Ga₄AsPSb₂ in I4̄, tetragonal, +1.5% uniaxial strain along [100] by LDA → lowest optical phonon at the zone centre (negative if imaginary) 67.46 cm⁻¹
InGaAl₄P₂Bi₄ in Cm, monoclinic by PET-OMat-S (machine-learned potential) → bulk modulus 46 GPa